First-principles data

* CaSc2Cu9 in C2/m, neutral Sc vacancy, 36-atom cell: DFT (r2SCAN) (remark: doubtful: the k-mesh, or the interpolation on it, may be too coarse) density of states within about 0.4 eV of the Fermi level 0.543 states/eV per atom
* rhombohedral YZr₂Cu₉ in R-3m, neutral copper vacancy (VCu) (site 2 of 3), periodic cell with 36 atoms: AM05 density of states within about 0.4 eV of the Fermi level 0.751 states/eV per atom